Calculated properties

r2SCAN gives the Na3SbO4 (011) surface [P2/c] (O-terminated, with 2 Na beneath) a tensile surface stress averaged over directions of 0.3 N/m. r2SCAN gives a (40-3)-oriented surface of Ba-Sr-Mg compound Ba8SrMg2 [C2/m] (Ba2Mg-terminated, with 2 Ba beneath) a tensile surface stress averaged over directions of 0.2 N/m. r2SCAN+U gives the NiV2Te2O10 (101) surface [P-1] (terminated by half a layer of Te, with O beneath) a tensile surface stress averaged over directions of 0.5 N/m. r2SCAN predicts that a (101)-oriented surface of hafnium molybdenum silicide (HfMoSi) [Pnma] (HfSi-terminated, with Hf beneath) has a tensile surface stress averaged over directions of 1.1 N/m. r2SCAN+rVV10 predicts that a (021)-oriented surface of lanthanum iodide (LaI3) [Cmcm] (I-terminated, with La beneath) has a tensile surface stress averaged over directions of 0.3 N/m. r2SCAN predicts that a (001)-oriented surface of lithium tantalum oxide (Li2TaO3) [Immm] (Li-terminated, with O beneath) has a tensile surface stress averaged over directions of -0.6 N/m. r2SCAN gives a (100)-oriented surface of yttrium silicide (Y4Si3) [I-43d] (terminated by half a layer of Si, with 2 Y beneath) a tensile surface stress averaged over directions of 0.5 N/m. r2SCAN gives the (001) surface of Pt2CuAl [P4/mmm] (ending in half a plane of Pt over CuAl) a tensile surface stress averaged over directions of 1.8 N/m.